Simulation summary

Formula & Space group & Theory & Electrons per atom (filled shells, Rh 4d) & Band centre from the Fermi level (filled shells, Rh 4d) [eV] & Electrons per atom (filled shells, Sn 5s) & Band centre from the Fermi level (filled shells, Sn 5s) [eV] & Electrons per atom (filled shells, Sn 5p) & Band centre from the Fermi level (filled shells, Sn 5p) [eV] \\
\hline
Sr₃Rh₄Sn₁₃ & Pm3̄n & r²SCAN & 8.5 & -2.72 & 1.6 & -7.19 & 2.6 & -2.97 \\